K₂HgCl₄·H₂O [Pbam] | HSE06 | theoretical VBM–CBM gap 3.96 eV